Calculated properties

MgBeO$_2$ (#122) was studied in DFT-HSE06, where its calculated smallest direct gap equals 6.54 eV, its density ρ equals 3.02 g cm⁻³ and its formation energy with respect to competing phases equals 141 meV atom⁻¹.

In2 Ni1 Rh1 (#225) was studied in r2SCAN+rVV10, where its incompressibility equals 160 GPa.